{"compound": "cubic intermetallic TiRhCoGa", "space_group": "F-43m", "method": "PBEsol", "remark": "not the ground state", "bulk modulus [GPa]": 203}
{"compound": "HgPbSe2", "space_group": "P-4m2", "method": "TM", "average volume per atom [Å3/atom]": 33.9}